Simulation summary

r2SCAN+rVV10 predicts that PtSr4 (Cmce) has a magnetic moment per atom of 0.0 μB/atom.

r²SCAN gives Tl3Gd (Pm-3m) a magnetic moment per atom of 0.0 μB/atom.

r2SCAN+rVV10 gives CuSbS (Pnma) a magnetic moment per atom of 0.0 μB/atom.

r²SCAN gives OsTc3Y2 (P63/mmc) a magnetic moment per atom of 0.0 μB/atom.

r²SCAN gives PtMnF6 (R-3) a magnetic moment per atom of 0.0 μB/atom.

r²SCAN predicts that GaCdAgTe3 (Cc) has a magnetic moment per atom of 0.0 μB/atom.

r²SCAN gives rock-salt LaSe a magnetic moment per atom of 0.0 μB/atom.

r²SCAN gives HgRhHf4 (P4/mmm) a magnetic moment per atom of 0.0 μB/atom.

r²SCAN gives cubic perovskite SnCaO3 (Pm-3m) a magnetic moment per atom of 0.0 μB/atom.

r²SCAN gives Ga3PtLa (I-4m2) a magnetic moment per atom of 0.0 μB/atom.

PBEsol gives Ba4Nb25O40 (P2/m) a magnetic moment per atom of 0.0 μB/atom.

r²SCAN gives Ruddlesden–Popper Sr3Ti2O7 (I4/mmm) a magnetic moment per atom of 0.0 μB/atom.

r2SCAN+rVV10 predicts that Sn2BaNa (Amm2) has a magnetic moment per atom of 0.0 μB/atom.

r2SCANh predicts that NbTi12Li7O30 (R3) has a magnetic moment per atom of 0.0 μB/atom.

r2SCAN+rVV10 gives BiSn2Ga (I-42d) a magnetic moment per atom of 0.0 μB/atom.

r²SCAN gives AlGe3C3N (Pm) a magnetic moment per atom of 0.0 μB/atom.

r²SCAN predicts that Ru3Ta2Ca (P-3m1) has a magnetic moment per atom of 0.0 μB/atom.

r2SCAN+rVV10 predicts that GaCuMn (P63/mmc) has a magnetic moment per atom of 0.0 μB/atom.

r²SCAN gives CdCa3Te4 (P-43m) a magnetic moment per atom of 0.0 μB/atom.

r²SCAN gives VFe2Si (Fm-3m) a magnetic moment per atom of 0.0 μB/atom.

r²SCAN gives Nb2CaO4 (Pbcn) a magnetic moment per atom of 0.0 μB/atom.

optB86b-vdW gives CaAg2(CO3)2 (P-1) a magnetic moment per atom of 0.0 μB/atom.

r2SCAN+rVV10 predicts that NaH3Se2O6 (P21/c) has a magnetic moment per atom of 0.0 μB/atom.

r2SCAN+rVV10 gives IrSc4Te (Pnma) a magnetic moment per atom of 0.0 μB/atom.